Simulation summary

| formula | space group | functional | result |
|---|---|---|---|
| Sc6Pd5Al | Cmmm | r²SCAN | resistivity times mean free path along worst axis 13.5 ×10⁻¹⁶ Ω m² |
| HfZrPd₄In₂ intermetallic | P-6m2, No. 187 | r²SCAN | field gradient Vzz (Hf) -17.6 ×10²¹ V/m²; field gradient's asymmetry (Hf) 0.00; quadrupole coupling size (Hf) 1433 MHz; highest NQR line (Hf) 307 MHz; field gradient Vzz (Zr) -7.03 ×10²¹ V/m²; field gradient's asymmetry (Zr) 0.00 |
| silver titanium sulfide AgTi₄S₈ | C2/m, No. 12 | r²SCAN | electrons per atom (filled shells, Ag 4d) 9.7; band centre from the Fermi level (filled shells, Ag 4d) -4.24 eV; electrons per atom (filled shells, Ti 3d) 2.7; band centre from the Fermi level (filled shells, Ti 3d) -3.65 eV; electrons per atom (filled shells, S 3p) 4.6; band centre from the Fermi level (filled shells, S 3p) -3.65 eV |
| CrMn₂Ir intermetallic | P4/mmm, No. 123 | r²SCAN | bulk modulus 155 GPa |
| yttrium scandium zirconium antimonide Y₂ScZrSb₂ | Immm, No. 71 | r²SCAN+rVV10 | electrons per atom (filled shells, Sb 5s) 1.5; band centre from the Fermi level (filled shells, Sb 5s) -9.97 eV; electrons per atom (filled shells, Sb 5p) 3.8; band centre from the Fermi level (filled shells, Sb 5p) -3.25 eV |
| dysprosium platinum silicide DyPtSi | Pnma, No. 62 | r²SCAN | mean Bader charge (Dy) 1.67 e; mean Bader charge (Pt) -1.73 e; mean Bader charge (Si) 0.06 e |
| potassium sodium tin fluoride KNaSnF₆ | Pna2₁, No. 33 | r²SCAN | electron mass (along a) 0.70 m_e; electron mass (along b) 0.74 m_e; electron mass (along c) 0.75 m_e |
| Ca5Sn3O | I4/mcm | r²SCAN | mean Bader charge (Ca) 1.39 e; mean Bader charge (Sn) -1.81 e; mean Bader charge (O) -1.52 e |
| Li₈Be₅(BO₃)₆ | P-1, No. 2 | r²SCAN | hole mass (at 4° from the normal to the bc plane) 7.4 m_e; hole mass (at 5° from b) 39 m_e |
| Ti5Pt6Cu | Immm | r²SCAN | nearest neighbours (Ti–Pt) 2.70 Å; nearest neighbours (Pt–Cu) 2.72 Å |
| MoPt₂Au intermetallic | P4/mmm, No. 123 | r²SCAN | nearest neighbours (Mo–Pt) 2.72 Å; nearest neighbours (Au–Au) 2.80 Å |
| silver copper iodide AgCu₂I₄ | P-42m, No. 111 | r²SCAN+rVV10 | volume 31.4 Å³ per atom |